| crystal | space group | system | functional | remark | E<sub>surf</sub> [J m-2] |
|---|---|---|---|---|---|
| 1T-Ta2CS2 | P-3m1 | (0001) surface | vdW-DF-cx | - | 0.21 |
| Rh<sub>5</sub>Ge<sub>3</sub> (101) | Pbam, orthorhombic | - | DFT (r2SCAN) | - | 1.75 |
| HoMgNi | P-62m | (10-10) surface, no spin | DFT (r2SCAN) | - | 1.24 |
| Tl<sub>8</sub>Ba (110) | I4/mmm, tetragonal | - | r2SCAN+rVV10 | perhaps lowered by a distortion | 0.54 |
| MnCoGa | I4mm | (103) surface | DFT (r2SCAN) | - | 1.76 |
| NiZrGe<sub>2</sub> (112) | P4/nmm, tetragonal | spin-unpolarized | DFT (PBEsol) | - | 1.71 |
| Bi<sub>2</sub>SnZn (105) | I-42d, tetragonal | - | r2SCAN+rVV10 | - | 0.60 |
| RhSnS | Pbca | (010) surface | DFT (r2SCAN) | - | 0.97 |
| Er<sub>2</sub>Se<sub>3</sub>O<sub>9</sub> (111) | P-1, triclinic | - | DFT (r2SCAN) | - | 0.32 |
| Cr<sub>2</sub>V<sub>2</sub>C<sub>3</sub> (001) | C2/m, monoclinic | - | DFT (r2SCAN) | - | 2.14 |
| Ta2Ge | Pnma | (001) surface | DFT (r2SCAN) | - | 2.29 |
| YScO3 | Pnma | (121) surface | r2SCAN+U+rVV10 | - | 1.56 |
| Th<sub>2</sub>C (10-17) | R-3m, rhombohedral | - | vdW-DF3-opt2 | - | 1.21 |
| Co<sub>3</sub>Mo<sub>2</sub>Si Laves phase (11-22) | - | spin-unpolarized | DFT (PBEsol) | - | 3.06 |
| Cu<sub>3</sub>Ge (221) | Pm-3m, cubic | - | DFT (r2SCAN) | - | 1.18 |
| Sn<sub>6</sub>CrLa<sub>17</sub>O<sub>36</sub> (1-20) | P1, triclinic | - | DFT (r2SCAN) | - | 0.72 |
| Cd3ZnSe4 | P-43m | (100) surface | DFT (r2SCAN) | - | 0.50 |
| Ba3GeO4 | Pmn21 | (110) surface | DFT (r2SCAN) | perhaps lowered by a distortion | 0.46 |
| ScCu<sub>16</sub>La<sub>7</sub>O<sub>32</sub> (10-1) | C2, monoclinic | - | DFT (r2SCAN) | - | 1.22 |
| Pt<sub>5</sub>Ni<sub>4</sub> (001) | C2/m, monoclinic | - | r2SCAN+rVV10 | - | 2.52 |
| SnCdNa<sub>2</sub>Se<sub>4</sub> (001) | I-42m, tetragonal | - | r2SCAN+rVV10 | - | 0.44 |
| Pb<sub>2</sub>Pt (310) | I4/mcm, tetragonal | - | r2SCAN+rVV10 | - | 0.66 |
| Sc<sub>3</sub>As<sub>2</sub>Se (010) | Immm, orthorhombic | - | r2SCAN+rVV10 | - | 0.84 |
| Hf<sub>8</sub>Cr<sub>8</sub>PbAg<sub>7</sub>S<sub>32</sub> (001) | Fmm2, orthorhombic | - | DFT (r2SCAN) | - | 0.58 |
| PdLi<sub>2</sub>Sb (110) | Fm-3m, cubic | - | r2SCAN+rVV10 | - | 0.72 |
| Tl<sub>3</sub>NaSe<sub>4</sub> (100) | P4/mcc, tetragonal | - | r2SCAN+rVV10 | - | 0.33 |
| Na<sub>8</sub>Si<sub>7</sub>O<sub>18</sub> (11-23) | R-3m, rhombohedral | - | DFT (r2SCAN) | may be polar | 1.41 |
| Ta<sub>12</sub>Bi<sub>3</sub>YO<sub>36</sub> (100) | Cm, monoclinic | - | DFT (r2SCAN) | - | 0.93 |
| SnZnCu<sub>2</sub>Te<sub>3</sub>Se (110) | P1, triclinic | - | r2SCAN+rVV10 | - | 0.51 |
| K2Th2Se5 | Cmcm | (130) surface | r2SCAN+rVV10 | - | 0.58 |
| IrNb<sub>3</sub> (321) | Pm-3n, cubic | - | DFT (r2SCAN) | - | 2.87 |
| Sn<sub>2</sub>Cd<sub>2</sub>Sb<sub>3</sub>P (31-1) | C2, monoclinic | - | r2SCAN+rVV10 | - | 0.55 |